Simulation summary

formula	case	theory	remark	Bader charge of the reacting O atom at the transition state [e]	Bader charge of the reacting H atom at the transition state [e]	Bader charge of the reacting W atom at the transition state [e]	Bader charge of the reacting F atom at the transition state [e]
dried amorphous SiO2, with strained, exposed Si and 1.4 free OH per nm²	reaction O-H* + WF6 → O-WF5* + HF (first ligand exchange), computational cell spanning 1.45 nm^2	r2SCAN+rVV10	one patch of a glass that a learned potential made; charges from the smooth valence density	-1.37	0.72	3.38	-0.71